Simulation summary

MnZn (#221) ((110)-plane biaxial strain: -1%) was studied in DFT-PBE, where its calculated energy band gap equals 0.00 eV.
Within DFT-PBEsol, TiWO₅ (#26) is found to have a formation energy of -2.40 eV per atom.
ordered Ta₀.₅Nb₀.₅P (#44) (applied [010]–[001] shear of +1.5%) was studied in DFT-PBE, where its total energy per atom referenced to zero strain equals 1.083 meV per atom and its τ_shear equals 1.466 GPa.
PdAl (R-3m) (on the lattice of AuAl) was studied in DFT-r2SCAN, where its density of states within about 0.2 eV of the Fermi energy equals 0.367 states/eV per atom, its average Fermi velocity equals 8.433 10⁵ m/s, its Voigt–Reuss–Hill shear modulus equals 27.67 GPa, its polycrystalline Young's modulus (Hill) equals 73.68 GPa, its elastic tensor component C11 equals 86.71 GPa and its elastic tensor component C12 equals 45.61 GPa.
Within DFT-PBEsol, Li₂Ni₃SbO₈ (#166) is found to have an a-axis lattice constant of 5.781 Å, a c-axis length of 14.62 Å, a calculated density of 5.178 g/cm^3, an average nearest-neighbour interatomic distance of 1.925 Å, a min. Sb–1NN distance of 2.002 Å and a first-shell Sb bond distance (max.) of 2.002 Å.
H₄MgZnO₄ (#12) (under uniaxial strain of +1.5% in the [010] direction, other dimensions fixed) was studied in HSE06@PBE, where its calculated E_g^dir equals 5.326 eV.
Within DFT-PBE, YRuBi (#216) is found to have a bulk modulus B of 90 GPa.
Na2Au (I4/mcm) was studied in MACE-MPA-0 (machine-learned potential) (remark: without LO-TO splitting), where its ω_max(Γ) equals 152 cm-1.
NbSnC₂ (#115) was studied in MACE-MPA-0 (machine-learned potential), where its average volume per atom equals 15.6 Å³/atom.
Within DFT-PBE, BaAu₂Se₂ (#139) is found to have a formation energy of -0.66 eV per atom.
HfCo2PdSi4 (Pm) (-1.5% biaxial strain in the (010) plane) was studied in DFT-PBE, where its a-axis lattice constant equals 5.910 Å, its b equals 3.057 Å, its c-axis length equals 6.324 Å, its calculated density equals 7.703 g/cm^3, its average nearest-neighbour interatomic distance equals 2.376 Å and its min. Si–1NN distance equals 2.274 Å.
Within PBE+D3(BJ)-ATM, KSrCO₃F (#187) (under uniaxial strain of +4.5% in the [0001] direction) (remark: without LO-TO splitting) is found to have an ω_max(Γ) of 1406 cm-1.